compound  symmetry  system  theory  theoretical band gap [eV]
Na2CO3  C2/m  +3.6% biaxial strain in the (100) plane, other dimensions held  HSE06@PBE  5.34